formula, symmetry, method, excess enthalpy over a mechanical mixture of P4/nmm CeTeCl and P4/nmm CeSeCl [meV per atom]
tetragonal Ce2TeSeCl2, P4mm, SevenNet-l3i5 (machine-learned potential), 21.46